DFT results

PH3 adsorbed on Ru(0001); detailed balance with unit sticking on optB88-vdW//rev-vdW-DF2 (remark: the same calculation in rev-vdW-DF2 missed its lab check on binding energies; some starts fell apart, so it may be short-lived); log10 of the desorption rate constant in s⁻¹ (200 °C) -0.8; log10 of the desorption rate constant in s⁻¹ (300 °C) 1.9; log10 of the desorption rate constant in s⁻¹ (400 °C) 3.8
H interstitial in amorphous In-Ga-Zn-O (In:Ga:Zn = 1:3:2), charge +1, as a hydroxyl whose O is bonded to Ga at 2.01 Å, Zn at 2.14 Å, In at 2.33 Å, with the next O 2.14 Å from H; DFT-r2SCAN (remark: a learned potential made the glass; this method's wavenumbers just missed their lab check); harmonic O-H stretch wavenumber 3417 cm-1; O-H bond length 0.985 Å; Bader charge of H 0.62 e
GaP [F-43m], interstitial Cu at the intrinsic stacking fault on (111), charge +1; HSE06 on r2SCAN geometries (VASP) (remark: not checked against measurements; uncertain by about 0.005 eV from the potential step across the fault); segregation energy (on the lowest site in the fault, negative if bound, from the side of the polar fault on which the guest's energy is lower) 0.112 eV; segregation energy (on the lowest site near the fault, negative if bound, from the side of the polar fault on which the guest's energy is lower) -0.013 eV
Si(100)-(2×1), with one H on each dimer atom, tricarbonyl(cycloheptatriene)molybdenum adsorbed, 1.18 nm² cell; rev-vdW-DF2//r2SCAN+rVV10 (remark: not checked against measurements); molecular adsorption energy (negative if bound) -0.52 eV
gas-phase dissociative ionization e⁻ + Ni(iPr-amd) → Ni⁺ + iPr-amd + 2 e⁻, iPr-amd: N,N'-diisopropylacetamidinato; PBE0-D3(BJ)//ωB97X-D3(BJ) (remark: not checked against measurements); thermochemical threshold energy at 0 K 10.95 eV
amorphous SiO2 capped with amorphous Al2O3, O atom (bonded to 1 H at 0.97 Å, 1 Si at 1.74 Å and 1 Al at 1.82 Å; bonded to the added H; 1.2 Å into the amorphous SiO2 from the interface) at interstitial H (charge +1; 1.9 Å into the amorphous SiO2 from the interface) in a stack; r2SCAN ΔSCF on HSE06 geometries (remark: atoms' shifts narrowly missed their lab check; one small model of the interface; includes this model's interface dipole); core-level O 1s binding-energy shift (relative to the mean line inside the amorphous Al2O3 without the defect) 4.01 eV
α-cristobalite SiO2(101) surface with a single-silanol density of 4.9 nm⁻², reaction O-SiH3* + H2O2 → O-SiH2(OOH)* + H2 (co-reactant's ligand exchange; following O-H* + SiH3(NiPr2) → O-SiH3* + HNiPr2; the grafted Si is bonded to one O of the surface), 1.63 nm² cell; transition-state theory on ωB97M-V//r2SCAN+rVV10 with a CCSD(T) cluster correction (remark: r2SCAN+rVV10 missed its lab check on barriers; a lower path may exist); log10 of the rate of crossing the barrier in s⁻¹ (from the gas at 1 Torr, per free site, 100 °C) -11.4; log10 of the rate of crossing the barrier in s⁻¹ (from the gas at 1 Torr, per free site, 200 °C) -9.1; log10 of the rate of crossing the barrier in s⁻¹ (from the gas at 1 Torr, per free site, 300 °C) -7.6; log10 of the rate of crossing the barrier in s⁻¹ (from the gas at 1 Torr, per free site, 400 °C) -6.5; log10 of the rate constant of crossing the barrier in s⁻¹ (from the adsorbed state, 100 °C) -7.9; log10 of the rate constant of crossing the barrier in s⁻¹ (from the adsorbed state, 200 °C) -4.0
vitreous Ta2O5, one N2 molecule; r2SCAN+rVV10 (remark: not checked against measurements; a learned potential made the glass); solution energy at the lowest site (from the free gas, negative if bound, median over 5 cells) 0.10 eV; solution energy at the lowest site with zero-point energy (from the free gas, negative if bound, median over 5 cells) 0.17 eV
amorphous In-Ga-Zn oxide (In:Ga:Zn = 4:2:3), O atom (bonded to 1 In, 1 Ga and 1 Zn; 3.17 Å from the defect) at interstitial H (charge +1; as a hydroxyl; nearest metals Zn at 2.5 Å, Zn at 2.7 Å, Zn at 2.8 Å, In at 2.9 Å and Ga at 3.6 Å); DFT-r2SCAN (remark: such values missed their lab check; a learned potential made the glass); quadrupole coupling C_Q of ¹⁷O 4.30 MHz; field-gradient asymmetry η 0.51
an extra Ca atom in amorphous SiOₓ with x = 1.5, Fermi level at mid-gap; HSE06 on r2SCAN geometries (remark: not checked against measurements; the glass is a bond-switching model); most stable charge state 2 e
amorphous In-Ga-Zn-O (In:Ga:Zn = 3:1:2), O atom (bonded to 1 In and 3 Zn; to 1 In and 4 Zn without the defect; 2.91 Å from the defect) at an O vacancy holding one H (charge -1; as H on metal; the missing O was bonded to 2 In, 1 Ga and 1 Zn; nearest metals Zn at 1.9 Å, Ga at 2.0 Å, In at 2.1 Å, In at 2.4 Å and Ga at 3.4 Å); DFT-r2SCAN (remark: such values missed their lab check; a learned potential made the glass; it may ionize in a larger cell; metals trap two of the electrons, and in HSE06 such forms are almost never as stable as charge +1); quadrupole coupling C_Q of ¹⁷O 1.66 MHz; field-gradient asymmetry η 0.77
Rh, substitutional yttrium atom (Y_Rh); DFT-r2SCAN (remark: the same calculation in PBEsol missed its lab check); isotropic principal value of the elastic dipole (positive if it expands the crystal) 16.8 eV
a 3-atom Pt cluster on bare AlN(10-10), lowest form found, unreacted with the surface; DFT-PBEsol (remark: the same calculation in r2SCAN+rVV10 missed its lab check; the program warned about an electronic state); binding energy per atom against free atoms (positive if bound) 5.04 eV
low-density amorphous InGaZnO4 (5.53 g/cm³), Ga atom (bonded to 4 O; 3.96 Å from the defect) at an O vacancy holding two H (charge 0; as two H on metals; the missing O was bonded to 3 In and 1 Ga; nearest metals Ga at 1.9 Å, In at 2.3 Å, In at 2.4 Å, In at 2.8 Å and In at 3.6 Å); HSE06 on r2SCAN geometries (remark: such values missed their lab check; a learned potential made the glass; includes a lasting rearrangement of the glass); quadrupole coupling C_Q of ⁷¹Ga 11.3 MHz
solid molybdenum [Im-3m], etch reaction Mo(s) + Hhfac(g) → Mo(hfac)(g) + 0.5 H2(g); rev-vdW-DF2//r2SCAN+rVV10 (remark: only r2SCAN+rVV10 has a lab check's verdict); overall reaction energy per atom removed 4.42 eV
FeCl(CO)⁺ + CO + 2e⁻ channel in electron ionization of gas-phase FeCl(CO)2; ωB97M-V//ωB97X-D3(BJ) (remark: not checked against measurements; a ground state's spin is unsure); thermochemical threshold energy at 0 K 8.76 eV
an isolated pair of neutral Ca and Cu atoms, lowest electronic state found; scalar-relativistic r2SCAN; energy of the next electron configuration found above the lowest (1.2 Å apart) 0.49 eV; energy of the next electron configuration found above the lowest (1.3 Å apart) 0.34 eV; energy of the next electron configuration found above the lowest (1.4 Å apart) 0.19 eV; energy of the next electron configuration found above the lowest (1.5 Å apart) 0.03 eV; energy of the next electron configuration found above the lowest (1.6 Å apart) 0.13 eV; energy of the next electron configuration found above the lowest (1.8 Å apart) 0.45 eV
amorphous In-Ga-Zn oxide (In:Ga:Zn = 1:1:4), O atom (neighbours Zn at 1.93 Å (which has 3 O), Zn at 1.94 Å (4 O), Zn at 1.98 Å (4 O), Zn at 2.00 Å (5 O); H at 2.22 Å; 2.22 Å from the defect) at an O vacancy holding two H (charge +1; as two H on metals; the missing O was bonded to 1 In and 3 Zn; nearest metals Zn at 1.8 Å, Zn at 1.9 Å, Zn at 2.1 Å, In at 2.6 Å and Ga at 3.2 Å); HSE06 on r2SCAN geometries (remark: a learned potential made the glass; this form is never the stable one in HSE06); isotropic ¹⁷O hyperfine coupling -37.0 MHz; principal ¹⁷O hyperfine value (smallest in size) -7.0 MHz; principal ¹⁷O hyperfine value (middle in size) -7.0 MHz; principal ¹⁷O hyperfine value (largest in size) -95.0 MHz
the gas-phase reaction SiCl3(O2CH) → SiHCl3 + CO2; transition-state theory on ωB97M(2)//PBE0-D3(BJ) (remark: not checked against measurements); log10 of the high-pressure rate constant in s⁻¹ (200 °C) -13.9; log10 of the high-pressure rate constant in s⁻¹ (300 °C) -9.2; log10 of the high-pressure rate constant in s⁻¹ (400 °C) -5.9
otherwise H-covered Si(110), reaction GeH3* + H* → GeH2* + H2(g) (elimination from an adsorbed fragment; the group's H leaves with the other site's H) at two bonded surface atoms (Ge-GeH3 and Ge-H), 1.25 nm² cell; transition-state theory on HSE06-D3(BJ)//r2SCAN+rVV10 (remark: not checked against measurements; may be too high, as the path was followed without spin); log10 of the rate constant of crossing the barrier in s⁻¹ (400 °C) -1.5; log10 of the rate constant of crossing the barrier in s⁻¹ (600 °C) 1.9; log10 of the rate constant of crossing the barrier in s⁻¹ (800 °C) 4.0; log10 of the rate constant of crossing the barrier in s⁻¹ (1000 °C) 5.5
an antiparallel bilayer of WSi2N4 in AbBcBbA AcCbCcA stacking, sites lettered from the bottom, anions in capitals; rev-vdW-DF2 (remark: not checked against measurements; sensitive to the choice of valence shells); energy relative to AbBcBbA BaAcAaB stacking 74.42 meV per unit cell; interlayer spacing between the facing atomic planes 3.464 Å
bare TiN(100) surface, reaction [CH3O]* + Ru(EtCp)2 → EtCp* + [CH3O]Ru(EtCp) (Ru(EtCp)2 = bis(ethylcyclopentadienyl)ruthenium) at a full inhibitor layer of trimethoxy(phenyl)silane (bound by SiPh(OMe)3 → SiC8H11O2* + CH3O*; 1.1 per nm²), 1.78 nm² cell, gas at 10 Pa; transition-state theory on r2SCAN+rVV10 (remark: not checked against measurements; no saddle was found; the products lie above the transition state; with estimated vibrations); log10 of the reaction probability per collision (250 °C) -36.3
V_O in amorphous Ga-Zn-O (Ga:Zn = 1:1 at. ratio); DFT-r2SCAN (remark: a learned potential made the glass; not checked against measurements; the RPA puts such levels lower in energy); standard deviation over samples of the transition level (+2/0, between each charge's most stable site) 0.15 eV
amorphous HfO2 between TiN(001) electrodes with 5.2 more O per nm², Si on Ti's site (0.9 Å outside the electrode's outer plane; nearest its centre are Si at 0.0 Å, O at 1.7 Å and O at 1.7 Å) in a stack; PBEsol on r2SCAN geometries (remark: atoms' shifts narrowly missed their lab check; one small model of the interface; the stack has a lower, rebuilt form; includes a wider rearrangement of the stack; atoms move off their sites); initial-state Ti 2p binding-energy shift caused by the defect (one atom 3.3 Å from the defect's centre, the higher in value of 2 sorts there) 0.09 eV; initial-state Ti 2p binding-energy shift caused by the defect (one atom 3.4 Å from the defect's centre) -0.09 eV; initial-state N 1s binding-energy shift caused by the defect (one atom 3.4 Å from the defect's centre) -0.26 eV; initial-state O 1s binding-energy shift caused by the defect (one atom 3.4 Å from the defect's centre) 0.01 eV; initial-state N 1s binding-energy shift caused by the defect (mean over 2 atoms 3.5 Å from the defect's centre) -0.31 eV; initial-state Ti 2p binding-energy shift caused by the defect (one atom 3.5 Å from the defect's centre, the 3rd highest in value of 3 sorts there) 0.12 eV